Compound; System; Functional; Result
gaseous CuF; -; PBE0-D3(BJ); "bond length between the central Cu atom and the ligand F atom 1.743 Å; central-atom Cu partial charge, IAO scheme 0.72 e; net Bader charge on the Cu center 0.69 e"
gaseous CuF(NH2)⁻; singlet, anion of: amidofluorocopper; ωB97X-D3(BJ); "Cu–F distance 1.837 Å; Cu–N distance 1.864 Å; bond angle ∠(F–Cu–N) 177 degrees"
gaseous CuF(dmap); name: (1-dimethylamino-2-propoxo)fluorocopper; ωB97X-D3(BJ); "Cu–F distance 1.785 Å; Cu–O distance 1.805 Å; Cu–N distance 2.019 Å; bond angle ∠(F–Cu–N) 104 degrees; bond angle ∠(F–Cu–O) 166 degrees; bond angle ∠(N–Cu–O) 89 degrees"
gaseous CuFCl⁻; singlet, anion of: chlorofluorocopper; ωB97X-D3(BJ); "Cu–F distance 1.828 Å; Cu–Cl distance 2.137 Å; bond angle ∠(Cl–Cu–F) 180 degrees"